Calculated properties

ScCuSn (#186), (20-23) surface; r2SCAN; surface formation energy 1.47 J/m^2
AlB2-type hafnium diboride, (10-11) surface; r²SCAN+rVV10; work function 4.36 eV; vs lab value: HfB2 (P6/mmm): work function 3.6 eV (298 K)
LiScCr2O8 (#12); r²SCAN+U; mass density 3.12 g/cc; energy relative to competing phases -17 meV/atom
BaCdO2 (Pnma), (001) surface; r2SCAN; surface formation energy 0.91 J/m^2
rhodarsenide (Rh2As), (0 0 1) surface; r2SCAN; surface formation energy 1.49 J/m^2
Sr15Co8SnNb8O48 (#5), (1 0 0) surface, ISPIN = 1; r²SCAN+U (remark: may be polar); surface formation energy 1.65 J/m^2
magnesium hexafluorogermanate (#148); r²SCAN+rVV10; formation energy -3.18 eV per atom
Ru5ZnGe4 (P4/mmm), (110) surface; r2SCAN; r2SCAN-calculated energy of nondissociative adsorption of N2 -0.93 eV
ScSnH (Cmcm); r2SCAN; magnetic moment per atom 0.00 μB/atom
TmBiO3 (#161); HSE06 (remark: 4f levels left out); calculated smallest direct gap 4.47 eV
HfZr4O (#15), interstitial C atom (C_i); r2SCAN; single-atom carbon binding energy in the host 2.02 eV; excess volume of the cell with one added C atom over the pristine cell 5.1 Å^3; change in the cell's net magnetic moment due to a single carbon interstitial 0.00 Bohr magnetons
Pd2Se3 (Pmmn); r²SCAN, with faces that a learned potential relaxed and DFT didn't; formation energy of a 5 nm nanoparticle from MLIP-relaxed slabs (no DFT relaxation) -0.234 eV per atom
Li3CuAg4 (#139), (1 1 4) surface; r2SCAN; surface formation energy 0.80 J/m^2
AuCu3-type YIn3 (Pm-3m), (110) surface; r2SCAN; surface formation energy 0.85 J/m^2
magnesium monoxide, Ag at the Mg position (Ag_Mg); the study of a defect (r²SCAN, against HSE06's band edges); ΔHf of the defect at EF = E_VBM + Eg/2 in its most favorable growth limit 1.91 eV
half-Heusler YPdSb; r2SCAN; mass density 7.41 g/cc; energy relative to competing phases -141 meV/atom; cohesive energy per atom 4.83 eV per atom
Fe7Co (#229), interstitial Al atom (Al_i); r2SCAN (remark: with one Fe atom pushed out of its site, sensitive to the k-mesh, with the framework broken); single-atom aluminum binding energy in the host -4.38 eV
ScNi4Ge2 (P42/mnm), interstitial P; r2SCAN (remark: with the framework broken); single-atom phosphorus binding energy in the host -0.56 eV
V6MnGa (#200), (1 1 0) surface; r2SCAN; surface formation energy 2.76 J/m^2
YZnGe (P63/mmc), (11-28) surface; r2SCAN; surface formation energy 1.30 J/m^2
Y7SbS5 (#63); r²SCAN+rVV10; site magnetic moment (max.) 0.03 Bohr magnetons; magnetization 0.01 T; unsigned degree of spin polarisation at EF 8 %
Ti5Zn2Al (I4/mmm), (001) surface; r2SCAN; surface formation energy 1.81 J/m^2
Nb6OsAl (#200); r2SCAN; cell volume per atom 17.2 Å³ per atom
Ti2SnO6 (#58); r2SCAN; magnetic moment per atom 0.00 μB/atom
CuPN2 (I-42d); r2SCAN; mass density 5.32 g/cc; energy relative to competing phases 16 meV/atom; cohesive energy per atom 4.48 eV per atom
ScAu2Al (Fm-3m), (110) surface; r²SCAN+rVV10; work function 4.05 eV
hexagonal cadmium(II) selenide; r²SCAN+rVV10; formation energy -0.73 eV per atom; vs lab value: formation enthalpy -145.62 kJ/mol
Ti3RhC2 (P63/mmc); r2SCAN; formation energy -0.90 eV per atom
SnGe (#216), (2 1 1) surface; r2SCAN; surface formation energy 0.89 J/m^2
Sc3Tc (#194), (20-21) surface; r2SCAN; surface formation energy 1.16 J/m^2
lithium tetrathioantimonate (#31); an optimally tuned hybrid (PBE-based); SR exact-exchange weight from optimal tuning 34.8 %; ⟨r²⟩ − ⟨r⟩² of the Wannier function used for tuning 3.59 Å²
luzonite-type Ga3AlAs4, (1 1 0) surface; r²SCAN+rVV10; surface formation energy 0.89 J/m^2